DFT results

Compound  Method  Sn-s weight at the VB edge [%]
ilmenite-type TiSnO3  r2SCAN meta-GGA  43